Calculated properties

With r²SCAN, we obtain for an Ir_Si center in 3C-SiC an Ir–C nearest-neighbour bond length for charge +1 of 1.99 Å, an Ir dopant offset from the lattice site at q = +1 of 0.01 Å, an Ir–C nearest-neighbour bond length for charge 0 of 2.01 Å and an Ir dopant offset from the lattice site at q = 0 of 0.01 Å.